Task: estimate the r2SCAN+rVV10 result for B6S (Pbcm).
Answer: cell volume per atom 9.0 Å³ per atom

Q: What does DFT-r2SCAN give for a BaSbTe3(101) slab (P212121)?
A: The surface formation energy is 0.34 J/m².

Task: estimate the the learned potential PET-MAD, at its own relaxed structure and not DFT's result for intermetallic IrZn4 (C2/m).
Answer: MLIP-relaxed volume 14.17 Å³ per atom, MLFF-predicted E_form after MLFF relaxation -0.204 eV atom⁻¹ and energy relative to competing phases from a machine-learning potential at its own optimized geometries 75 meV per atom

Task: estimate the DFT-r2SCAN result for Al2BN3 (C2).
Answer: ρ_calc 3.30 g/cm³, energy relative to competing phases 373 meV per atom and energy of cohesion 5.80 eV atom⁻¹

Q: What does DFT-r2SCAN give for aluminum germanide (Al6Ge) (R-3m)?
A: The magnetization M is 0.00 μ_B/atom.

Q: What does r2SCAN+rVV10 give for FeTa2Te6 (C2/m)?
A: The formation energy per atom is -0.30 eV atom⁻¹.

Experiment gives BeAl2O4 (Pnma) a density of 3.72 g/cm³ (chrysoberyl, yellow gem).
Q: What does DFT-r2SCAN give for chrysoberyl (beryllium aluminate)?
A: The ρ_calc is 3.71 g/cm³, the energy relative to competing phases is -17 meV per atom and the energy of cohesion is 6.42 eV atom⁻¹.

Task: estimate the r2SCAN+U, by a search for non-collinear orders result for Mn3Li8GeO9 (P31m).
Answer: total magnetic moment allowing for noncollinear order 0.00 μB per formula unit